Calculated properties

| Formula | Symmetry | Case | Theory | Remark | Result |
|---|---|---|---|---|---|
| a-In-Ga-O (cation ratio In:Ga = 1:2) | - | O atom (bonded to 1 In and 2 Ga; 3.50 Å from the defect) at interstitial H (charge +1; as a hydroxyl; nearest metals Ga at 2.5 Å, In at 2.9 Å, In at 2.9 Å, Ga at 3.0 Å and Ga at 3.2 Å) | r²SCAN | such values missed their lab check; a learned potential made the glass; the structure isn't a minimum in HSE06 | quadrupole coupling C_Q of ¹⁷O 4.85 MHz; field-gradient asymmetry η 0.74 |
| bare Rh(111) | - | ordered monolayer of the phosphonic acid C11H25O3P (R-PO(OH)2 → RPO3H* + ½ H2, R = undecyl) | optB88-vdW on rev-vdW-DF2 geometries | this kind of calculation missed its lab check | packing density with the lowest energy per molecule (out of 3.22, 4.02 and 4.6) 4.60 molecules/nm² |
| H-terminated Si(111) (one H per top-layer Si atom) | - | Ta atom (bonded to 5 F and H) of intact adsorbed TaF5, coverage 0.87 per nm² | r2SCAN ΔSCF on r2SCAN+rVV10 geometries | not checked against measurements; less sure, as electrons probably drifted into a level that the hole pulls down; less sure for a transition metal in a compound | core-level Ta 4f7/2 binding-energy shift (relative to Ta bonded to 5 F in gaseous TaF5) -2.62 eV; final-state (screening) part of the Ta 4f7/2 shift (relative to Ta bonded to 5 F in gaseous TaF5) -1.91 eV |
| amorphous In-Ga-Zn oxide (In:Ga:Zn = 3:1:2) | - | O atom (bonded to 1 In, 1 Ga and 1 Zn; 2.93 Å from the defect) at an O vacancy holding one H (charge +1; as H on metal; the missing O was bonded to 1 In and 2 Zn; nearest metals Zn at 1.9 Å, Zn at 2.0 Å, In at 2.1 Å, In at 3.3 Å and Ga at 3.4 Å) | HSE06 on r2SCAN geometries | such values missed their lab check; a learned potential made the glass; the sign means little, as η is near 1 | quadrupole coupling C_Q of ¹⁷O -4.05 MHz |
| amorphous In-Ga-Zn oxide (In:Ga:Zn = 2:1:2) | - | O atom (bonded to 1 In and 3 Zn; 3.05 Å from the defect) at interstitial H (charge +1; as a hydroxyl; nearest metals Zn at 2.3 Å, Ga at 2.5 Å, Zn at 2.5 Å, In at 2.7 Å and Ga at 2.9 Å) | r²SCAN | such values missed their lab check; a learned potential made the glass | quadrupole coupling C_Q of ¹⁷O 2.90 MHz; field-gradient asymmetry η 0.37 |
| GaN | P6₃mc | cleavage through a sheet of In on Ga sites in the (10-10) plane, wurtzite structure, 1.51 In per nm² or 1 per 4 primitive cells of the plane, neutral cell, cut between atomic planes 1.84 Å apart, with Ga and N outermost on both sides, with In in the crystal before cleaving | r²SCAN | - | Bader charge of In 1.56 e; shortest In-N distance 2.11 Å; expansion normal to the sheet 0.06 Å |
| B3-type AlN with cation-site occupancies of 25% Be and 25% Si | - | stress-free, one quasi-random Al24Be12Si12N48 cell | HSE06 on r2SCAN+rVV10 geometries | not checked against measurements | energy relative to the wurtzite phase 16.7 meV per formula unit |
| slab model of the orthorhombic Pca21 HfO₂ (011) surface (free-standing, 8 cation layers) | - | polar axis c, with 1 × (O replaced by 2 Cl) on each face per 37 Å² cell | r2SCAN+rVV10 | not checked against measurements; the bare film is only metastable; it may have no barrier to the lower form; only metastable | change in ionisation energy from the bare film (from the bulk band edge, mean of both faces) 2.39 eV |
| HfO₄Zr | Pc | Fe on the Hf site (Fe_Hf), net spin 4 μB at charge +2 and 5 μB at charge +1, in a metastable form at charge +1 | HSE06 | the same atoms are lower as another defect; a lower electronic state was found; such energies were too low in their lab check | vertical emission energy if radiative (electron capture at charge +2) 3.71 eV |
| one extra W atom in carbon-doped silicon oxide (SiCOH) with a 1:3 methyl-to-Si ratio | - | Fermi level at mid-gap | r²SCAN | not checked against measurements; the glass is a bond-switching model; a higher charge may be more stable; no lower charge was tried | most stable charge state 0.00 e |
| adsorbed H₂ on the aluminum-terminated (100) surface of RuAl already bearing 3.7 N(CH₃)₂ per square nanometer | - | 1.07 nm² cell | RPBE//rev-vdW-DF2 | the same calculation in rev-vdW-DF2 missed its lab check on clean surfaces; the layer rearranges into a lower form than its reference | adsorption energy (negative if bound) 0.02 eV; change in adsorption energy from the clean surface (positive if weaker) 0.02 eV |
| gaseous SiF(NH3) | - | name: amminefluorosilicon | binary-encounter-Bethe (BEB) theory on G0W0 levels//ωB97X-D3(BJ) | not checked against measurements | total electron-impact ionization cross section at 50 eV 8.17 Å²; total electron-impact ionization cross section at 70 eV 8.45 Å²; total electron-impact ionization cross section at 100 eV 8.13 Å²; total electron-impact ionization cross section at 200 eV 6.43 Å²; total electron-impact ionization cross section at 500 eV 3.81 Å²; total electron-impact ionization cross section at 1000 eV 2.32 Å² |
| α-Al₂O₃ | - | Mo at an interstitial site (Moᵢ), net spin 1 μB at charge +5 and 2 μB at charge +4 | DD-r2SCAN | the same atoms are lower as another defect; an unsure charge correction; such values missed their lab check | emission width at 0 K (electron capture at charge +5) 0.77 eV |
| vapor-phase protonolysis CpRh(η⁴-C4H6) + CH₃OH → Rh(CH₂CHCHCH₂)(CH₃O) + CpH | - | - | ωB97X-D3(BJ) | - | Rh-C distance (reacting bond in the first reactant) 2.20 Å; Rh-C Mayer bond order (reacting bond in the first reactant) 1.89; Hirshfeld charge on the Rh in the first reactant 0.34 e; H-O distance (reacting bond in the second reactant) 0.96 Å; H-O Mayer bond order (reacting bond in the second reactant) 0.98 |
| gas-phase AlH₂Cl + SiH₄ ligand-exchange product complex before dissociation into AlH₃ and SiH₃Cl | - | singlet | r2SCAN-D4//ωB97X-D3(BJ) | not checked against measurements | enthalpy at 298 K relative to the separated reactants 44.9 kJ/mol |
| InP | - | complex of N on the P site and S on the P site (N_P–S_P), charge +1, atom: S with 4 In at 2.64 to 2.70 Å, part of the defect | HSE06 ΔSCF on r2SCAN geometries | such values missed their lab check, which had only other elements; one k-point can split like atoms by about 0.3 eV | core-level S 2p binding-energy shift (relative to S on P's site at charge +1) -0.07 eV |